monoclinic HfO₂, selenium on the oxygen site, charge +3, spin 1/2, on the O site with 3 Hf at a mean 2.08 Å, about C1 symmetry, nucleus: O with 4 Hf at 2.15 to 2.32 Å, 2.94 Å from the atom with the most spin by r2SCAN on HSE06 geometries (remark: this charge is never the stable one) -> ¹⁷O quadrupole coupling constant -0.79 MHz, atomic spin population (Voronoi partitioning) 0.017 electrons